DFT results

Q: What does r2SCAN give for V4PdPt5 in P4/mmm?
A: The V/N is 14 Å^3/atom.

Task: estimate the r2SCAN result for Cs₃Ag₂F₉ in P3̄m1.
Answer: V/N 19 Å^3/atom

Q: What does r2SCAN give for Pd₁₂Cu₆Au in R3̄?
A: The V/N is 14 Å^3/atom.

Q: What does r2SCAN give for PtSiP in P2₁?
A: The V/N is 16 Å^3/atom.